Simulation summary

Within SevenNet-0 (machine-learned potential), AlMo₃Ru₄ (Cmmm) (remark: without LO-TO splitting) is found to have a highest zone-center phonon of 296 cm-1.